First-principles data

compound, symmetry, functional, VRH Poisson's ratio, aggregate compressional wave velocity VP [km s⁻¹], polycrystalline transverse sound velocity [km s⁻¹], Debye temperature from elastic constants [K]
CSiO4, F-43m, DFT (PBE), 0.328, 11.31, 5.722, 800.7